DFT-PBEsol run on orthorhombic Au2O3(010) surface (Fdd2, no. 43), 6.4-Å-thick slab finished: ionization potential = 6.54 eV
rSCAN run on tetragonal VAu4(110) surface (I4/m, no. 87), 9.2-Å-thick slab finished: work function = 4.96 eV
DFT-PBE run on Cd2Zn4S3Te2Se (Cm) finished: energy of mixing from Cd2Zn4S3Te3 and Cd2Zn4S3Se3 in the Cm structure = 21.95 meV/atom
DFT-PBE run on tetragonal WSi2(001) surface (I4/mmm, no. 139), 7.9-Å-thick slab finished: density of states within about 0.2 eV of the Fermi level = 0.594 states/eV per atom
revPBE+D3(BJ) run on InGa2N3 (Cmc21), (100) surface, 14.9 Å film finished: ionization potential = 5.98 eV
DFT-PBE run on tetragonal AgGaS2 finished: lattice constant a = 5.784 Å, lattice constant c = 10.68 Å, density = 4.492 g/cm³, mean distance to the nearest neighbour = 2.390 Å, shortest distance between two atoms = 2.332 Å [experiment: a = 5.755, c = 10.28 Å (chalcopyrite, 298 K), density 4.69 g/cm³ (single crystal, 298 K, X-ray diffraction)]
SevenNet-0+D3(BJ) (machine-learned potential) run on orthorhombic Mg3ZnF8 (Pmmm, no. 47), neutral Mg-site vacancy (site 3 of 3), 36-atom cell, μ_i = μ_i(pure element) finished: formation energy = 11.95 eV
DFT-PBE run on tetragonal MnFeNi2 (P4/mmm, no. 123) finished: volume = 11.8 Å³ per atom